{"formula": "Ba2RuH6", "sg": "No. 225", "case": "T/K = 300", "xc": "r²SCAN", "phonon thermal conductivity [W/(m·K)]": 7.0, "lattice thermal conductivity κ_l in the absence of isotopic disorder [W/(m·K)]": 7.1, "lattice thermal conductivity at a grain size of 100 nm [W/(m·K)]": 4.5, "lattice heat diffusivity [mm²/s]": 4.8, "C_v-weighted anharmonic phonon linewidth as % of frequency": 3.4}
{"formula": "Hg2PuO5", "sg": "No. 15", "xc": "r²SCAN", "V_zz(Hg) [×10²¹ V/m²]": -47.9, "Hg quadrupolar asymmetry parameter η_Q": 0.35, "magnitude of C_Q(Hg) [MHz]": 448, "highest nuclear quadrupole resonance frequency of mercury [MHz]": 229}
{"formula": "Zr2MnPd", "sg": "No. 123", "case": "neutral manganese vacancy (V_Mn), in the manganese-rich limit", "xc": "r²SCAN", "formation energy without structural relaxation [eV]": 2.22}
{"formula": "Hf2MnCu", "sg": "No. 123", "xc": "r²SCAN", "spin-wave stiffness [meV Å²]": 1290, "exchange stiffness constant [pJ/m]": 15}
{"formula": "Ba5P3", "sg": "No. 12", "xc": "HSE06", "calculated E_g (direct) [eV]": 0.31}
{"formula": "inverse spinel CuFe2O4", "sg": "No. 74", "xc": "r2SCAN+U", "calculated band-gap energy [eV]": 1.00}
{"formula": "TeBr2", "sg": "No. 1", "xc": "r2SCAN+rVV10 shifted to the HSE06 gap", "α_direct at λ = 589 nm [per μm]": 9.6}
{"formula": "Fe–Ta–Hf–B amorphous alloy (77 at.% Fe, 6 at.% Ta, 5 at.% Hf and 12 at.% B)", "xc": "r²SCAN", "remark": "a learned potential made the glass; the density missed its lab check", "mean coordination by solid-angle shells": 12.385, "mean bond length by solid-angle shells [Å]": 2.575}
{"formula": "TlHgAuTe2", "sg": "No. 13", "case": "197Au Mössbauer resonance", "xc": "r2SCAN+rVV10", "Mössbauer quadrupole splitting of gold [mm/s]": -4.82, "V_zz(Au) [×10²¹ V/m²]": -45.3, "Au quadrupolar asymmetry parameter η_Q": 0.15}
{"formula": "NiAu6Zn12", "sg": "R-3m", "case": "197Au Mössbauer spectrum", "xc": "r²SCAN", "Mössbauer quadrupole splitting of gold [mm/s]": -2.08, "V_zz(Au) [×10²¹ V/m²]": -17.8, "Au quadrupolar asymmetry parameter η_Q": 0.80}
{"formula": "CsNa2Cu3As2", "sg": "No. 166", "xc": "r2SCAN shifted to the HSE06 gap", "α_direct at λ = 589 nm [per μm]": 19}
{"formula": "MnRh2", "sg": "No. 62", "xc": "r2SCAN + SOC", "orbital moment of Mn for a-axis magnetisation [Bohr magnetons]": 0.026, "Mn orbital magnetic moment (spin quantization axis along c) [Bohr magnetons]": 0.021}